Computed values

transition-state theory on r2SCAN+rVV10 gives the reaction O-H* + hexyne → O-(hexyne·H)* (hexyne = 3-hexyne) on amorphous SiO2 with 4.1 OH per nm² (1.45 nm² cell, gas at 10 Pa) (remark: this method missed its lab check on sticking probabilities; one patch of a glass that a learned potential made; the slab has a lower form) a log10(r_net / s⁻¹) per site at 150 °C, competing reactions neglected of -8.7, a log10(r_net / s⁻¹) per site at 250 °C, competing reactions neglected of -7.3, a log10(r_net / s⁻¹) per site at 350 °C, competing reactions neglected of -6.3 and a log10(r_net / s⁻¹) per site at 450 °C, competing reactions neglected of -5.6.